Simulation summary

Zn6GaSb (space group P-6m2)
functional: r2SCAN+SOC
remark: doubtful: it includes the strain energy of another functional's geometry
enthalpy of formation: 0.19 eV per atom

rhombohedral ZnCd4S2Te3 (space group R3m, no. 160)
functional: GGA-PBE
enthalpy of formation: -0.49 eV per atom

cubic lead hafnium oxide, relaxed from Pm-3m
functional: PBE+rVV10L
enthalpy of formation: -2.63 eV per atom

monoclinic NbTaSc2O8 (space group C2, no. 5)
functional: GGA-PBE
enthalpy of formation: -3.11 eV per atom

orthorhombic AgCuHg2Na12O8 (space group Amm2, no. 38)
functional: GGA-PBEsol
remark: doubtful: it includes the strain energy of another functional's geometry
enthalpy of formation: -1.02 eV per atom

IrCoAl2 (space group Fm-3m)
functional: r²SCAN
enthalpy of formation: -0.79 eV per atom

trigonal BiGaInAg9 (space group P3m1, no. 156)
functional: PET-OMAD-S (machine-learned potential)
enthalpy of formation: 0.01 eV per atom

orthorhombic MoNb (space group Cmm2, no. 35)
functional: r²SCAN
enthalpy of formation: -0.07 eV per atom

chalcopyrite-type zinc tin antimonide
functional: PET-OMAD-S (machine-learned potential)
enthalpy of formation: -0.02 eV per atom

AgCuO (space group Cmcm)
functional: GGA-PBE
enthalpy of formation: -0.26 eV per atom

YGa2N3 (space group P21/m)
functional: GGA-PBEsol
enthalpy of formation: -0.67 eV per atom

orthorhombic Hg2Sn2Se3Te (space group Pmmm, no. 47)
functional: DFT-LDA
remark: doubtful: it includes the strain energy of another functional's geometry
enthalpy of formation: -0.19 eV per atom

GaAl2AsSb2 (space group P3m1)
functional: GGA-PBE
enthalpy of formation: -0.24 eV per atom

PbSnZr2O6 (space group P4/mmm)
functional: revPBE
enthalpy of formation: -2.39 eV per atom

trigonal BiAsTe2 (space group P3m1, no. 156)
functional: r2SCAN+rVV10
enthalpy of formation: -0.08 eV per atom

Sr3MgNb2O9 (space group P-3m1)
functional: r2SCAN+rVV10
enthalpy of formation: -3.27 eV per atom

AgAl3 (space group Pm-3m)
functional: r²SCAN
remark: doubtful: it includes the strain energy of another functional's geometry
enthalpy of formation: 0.08 eV per atom

monoclinic Ni8MoV3 (space group C2/m, no. 12)
functional: GGA-PBEsol
enthalpy of formation: -0.23 eV per atom

monoclinic mercury(I) tungstate (Hg2WO4) (space group C2/c, no. 15)
functional: r2SCAN+rVV10
enthalpy of formation: -1.51 eV per atom
expt.: Hg2WO4 (phase not stated): formation enthalpy -958 kJ/mol (298 K)

trigonal Cd3S2Te (space group P3m1, no. 156)
functional: GGA-PBE
enthalpy of formation: -0.55 eV per atom

In3Ga4AlSb8 (space group Pm)
functional: PBE+D3
remark: doubtful: it includes the strain energy of another functional's geometry
enthalpy of formation: -0.15 eV per atom

cubic In4Pt4Eu3 (space group I-43m, no. 217)
functional: MACE-MPA-0 (machine-learned potential)
enthalpy of formation: -0.66 eV per atom

IrZr (space group Pm-3m)
functional: revPBE
enthalpy of formation: -0.80 eV per atom

CdMg3S3Te (space group P3m1)
functional: GGA-PBEsol
enthalpy of formation: -1.03 eV per atom